Simulation summary

Q: What does HISS give for a regular Si atom (as a self-trapping site) near the interface of SiO2 on Si(001) (4.0 Å into the amorphous SiO2 from interface 2, at a site bonded to 4 O, Fermi level at the VBM of Si) (remark: one site in one model; not checked against measurements)?
A: The formation energy from the neutral site as built (charge 0) is 0.00 eV.

Task: estimate the HISS result for a regular Ge-Ge bond near the nitrided GeO2/Ge(001) interface (1.1 Å into the Ge from interface 2, at a site bonded to 3 Ge + 1 N, Fermi level at the VBM of Ge) (remark: one site in one model; not checked against measurements).
Answer: formation energy from the neutral site as built (charge +2) 1.06 eV and formation energy from the neutral site as built (charge 0) 0.00 eV